α-aluminum oxide in R-3c, No. 167, substitutional calcium impurity at the aluminum site paired with a substitutional hafnium impurity at the aluminum site, charge +2, spin 1, about C1 symmetry, nucleus: Hf with 6 O at 2.00 to 2.08 Å, part of the defect, 5.36 Å from the atom with the most spin by HSE06 hybrid DFT -> N↑ − N↓ in the atom's Voronoi cell 0.000 electrons
hexagonal La2O3 in P-3m1, Hf on La's site next to a vacancy of La, charge -1, spin 1/2, about C1 symmetry, nucleus: La with 7 O at 2.32 to 2.89 Å, 2.65 Å from the atom with the most spin by HSE06 hybrid DFT (remark: this charge is never the stable one; not fully relaxed) -> N↑ − N↓ in the atom's Voronoi cell -0.003 electrons, d contribution to the site's PAW-sphere spin magnetisation -0.001 electrons
wurtzite GaN in P63mc, interstitial Ag, charge +2, spin 1/2, about Cs symmetry, nucleus: Ag with 5 N at 2.07 to 2.45 Å and 5 Ga at 2.35 to 2.57 Å, part of the defect, 2.07 Å from the atom with the most spin by r2SCAN on HSE06 geometries -> N↑ − N↓ in the atom's Voronoi cell 0.116 electrons
HfO2 in Pca21, Zr on Hf's site next to Zr on Hf's site, charge -1, spin 1/2, about C1 symmetry, nucleus: Hf with 7 O at 2.06 to 2.23 Å, 3.51 Å from the atom with the most spin by r2SCAN on HSE06 geometries (remark: the electron may be partly the host's own) -> N↑ − N↓ in the atom's Voronoi cell 0.015 electrons